gas-phase reaction GaF3(NMe3) → GaF3 + NMe3 by a collision-limit estimate on ωB97M(2)//PBE0-D3(BJ) (remark: not checked against measurements) → log10(k∞,max/s⁻¹) at 200 °C -2.0, log10(k∞,max/s⁻¹) at 300 °C 1.6, log10(k∞,max/s⁻¹) at 400 °C 4.0